{"formula": "Nb2Ni3Si Laves phase(10-10) slab", "case": "8.3 Å film", "xc": "DFT-HSE06", "work function [eV]": 4.08}
{"formula": "AgZnZr4(110) slab", "sg": "#123", "case": "6.9 Å film", "xc": "DFT-PBEsol", "work function [eV]": 4.06}
{"formula": "AsBaGe(11-20) slab", "sg": "#187", "case": "9.2 Å film", "xc": "DFT-PBEsol", "work function [eV]": 3.17}
{"formula": "InPdTiZr(110) slab", "sg": "#99", "case": "6.4 Å film", "xc": "DFT-r2SCAN", "work function [eV]": 4.08}
{"formula": "AlRu4Ta3(11-20) slab", "sg": "#166", "case": "4.4 Å film", "xc": "DFT-PBEsol", "work function [eV]": 4.55}
{"formula": "Mo2Ru5(11-20) slab", "sg": "#166", "case": "5.4 Å film", "xc": "DFT-PBEsol", "work function [eV]": 4.50}
{"formula": "SnTa(001) slab", "sg": "#198", "case": "5.4 Å film", "xc": "DFT-HSE06", "remark": "doubtful", "work function [eV]": 3.96}
{"formula": "AgAl3Ge2Sc3(10-10) slab", "sg": "#189", "case": "5.8 Å film", "xc": "DFT (LDA)", "work function [eV]": 3.52}
{"formula": "CrN3TiZr(110) slab", "sg": "#107", "case": "6.5 Å film", "xc": "DFT-HSE06", "remark": "doubtful: the k-mesh, or the interpolation on it, may be too coarse", "work function [eV]": 2.73}
{"formula": "Ba2LaRhO6", "sg": "Fm-3m", "case": "(110) surface, 12.0 Å film", "xc": "r²SCAN+D3(BJ)", "work function [eV]": 3.87}
{"formula": "Sc3GeTe2", "sg": "Fddd", "case": "(010) surface, 8.5 Å film", "xc": "HISS", "work function [eV]": 3.39}
{"formula": "IrPt8(110) slab", "sg": "#139", "case": "11.7 Å film", "xc": "r²SCAN+SOC", "work function [eV]": 5.63}
{"formula": "Hf5MgN6(010) slab", "sg": "#12", "case": "14.2 Å film", "xc": "DFT-PBEsol", "work function [eV]": 3.20}
{"formula": "CN4Sc5(001) slab", "sg": "#87", "case": "4.5 Å film", "xc": "rev-vdW-DF2", "work function [eV]": 4.12}
{"formula": "NiY2Zn", "case": "(110)-oriented film, about 10 Å thick", "xc": "DFT-HSE06", "work function [eV]": 3.21}
{"formula": "AlLa3Zn2", "case": "(110)-oriented film, about 13 Å thick, with Ga for the outermost Al", "xc": "DFT-r2SCAN", "work function [eV]": 2.95}